Calculated properties

Q: What does r2SCAN give for InTlCl2 in P-1, No. 2?
A: The high-frequency dielectric constant ε∞ (r2SCAN) is 5.66.

Q: What does r2SCAN give for PbSe in I4/m?
A: The computed bandgap energy is 1.49 eV.
In the lab, PbSe (phase not stated) shows a band gap of 0.27 eV (bulk).